* hexagonal LiBaP in P-6m2, constrained to the LiBaAs lattice: GW (G0W0@PBE) calculated smallest direct gap 1.237 eV
* tetragonal In3GaS4 in I422, external pressure of 0.5 GPa: PBE calculated smallest direct gap 0.256 eV
* tetragonal BiOBr in P4/nmm: HSE06@PBE calculated smallest direct gap 3.269 eV; vs observed: smallest direct gap = 3.0 eV (293 K, optical absorption)
* Ga2PAs in Pmc21, +3.6% uniaxial strain along [010], other dimensions held: HSE06@PBE calculated smallest direct gap 1.232 eV; vs observed: GaP0.5As0.5 (alloy, F-43m): smallest direct gap = 2.04 eV (polycrystal, 1e+17 carriers per cm³, 300 K, electroreflectance)
* rhombohedral PbBi2TiO6 in R32, external pressure of 6 GPa: WC calculated smallest direct gap 0.833 eV
* tausonite (SrTiO3), under uniaxial strain of -2.4% in the [110] direction: LDA (VWN) calculated smallest direct gap 1.987 eV; vs observed: unstrained SrTiO3 (cubic perovskite, Pm-3m): smallest direct gap = 3.75 eV (Γ-Γ)
* zinc-blende GaN in F-43m, under uniaxial strain of +2.25% in the [001] direction: r²SCAN+D3(BJ) calculated smallest direct gap 2.100 eV; vs observed: unstrained GaN (cubic, F-43m): band gap = 3.3 eV
* monoclinic YGa2AlN4 in Pm: PBEsol calculated smallest direct gap 1.814 eV